| formula | space group | functional | ε(0) |
|---|---|---|---|
| orthorhombic MgSe$_2$O$_5$ (magnesium diselenite) | Pbcn, No. 60 | HSE06 hybrid DFT | 8 |
| Na2(ClO4)Cl | P4/nmm | r2SCAN meta-GGA | 5 |